Ca6La6ScGa12Hf6SbO48 (R-3) by r2SCANh -> average volume per atom 13.1 Å^3/atom
KSbO2 (C2/c) by r2SCAN+rVV10 -> average volume per atom 18.1 Å^3/atom
Sc2ZrO5 (Cmcm) by DFT (r2SCAN) -> average volume per atom 13.5 Å^3/atom
Mg2Cu2SnGe (P-4m2) by r2SCAN+rVV10 -> average volume per atom 18.1 Å^3/atom
Fe2Al2SiTe2 (P2_1/m) by DFT (r2SCAN) -> average volume per atom 20.5 Å^3/atom
BaSr3Eu2Mg2Si4O16 (P2/c) by DFT (r2SCAN) -> average volume per atom 12.9 Å^3/atom
CaO2 (Pnnm) by DFT (r2SCAN) -> average volume per atom 12.4 Å^3/atom
Ag3SbSe2S2 (Pmn2_1) by r2SCAN+rVV10 -> average volume per atom 24.6 Å^3/atom
MnCu3 (I4/mmm) by DFT (r2SCAN) -> average volume per atom 12.3 Å^3/atom
WRe4Al4 (I4/mmm) by DFT (r2SCAN) -> average volume per atom 14.4 Å^3/atom
Zn2PbN (P6_3/mmc) by DFT (r2SCAN) -> average volume per atom 16.3 Å^3/atom
LiYSn3Te5 (R3m) by HSE06+D3 -> average volume per atom 29.1 Å^3/atom
Sr2IrAl (R3m) by r2SCAN+rVV10 -> average volume per atom 32.6 Å^3/atom
ZnSc2O4 (Fd-3m) by DFT (r2SCAN) -> average volume per atom 11.9 Å^3/atom
GaSnNbO6 (P-421m) by hybrid DFT (HSE06) -> average volume per atom 11.2 Å^3/atom
Sn3SbTe2 (P-3m1) by r2SCAN+rVV10 -> average volume per atom 30.4 Å^3/atom
K6LiCoTa4O12F6 (P-3m1) by r2SCAN+rVV10 -> average volume per atom 12.5 Å^3/atom
KHf2Zr6As4Te8 (P-3m1) by DFT (r2SCAN) -> average volume per atom 30.7 Å^3/atom
Cs4Al2O4(O2) (C2/m) by r2SCAN0 -> average volume per atom 21.0 Å^3/atom
ZrTiN2 (R-3m) by DFT (r2SCAN) -> average volume per atom 10.8 Å^3/atom
Pd2BeB (Amm2) by DFT (PBEsol) -> average volume per atom 10.5 Å^3/atom
LiInTe2 (Pna2_1) by r2SCAN+rVV10 -> average volume per atom 32.8 Å^3/atom
TlOs2O2Br4 (Cmmm) by r2SCAN+rVV10 -> average volume per atom 23.2 Å^3/atom
Cd3BeTe4 (I-42m) by DFT (r2SCAN) -> average volume per atom 31.7 Å^3/atom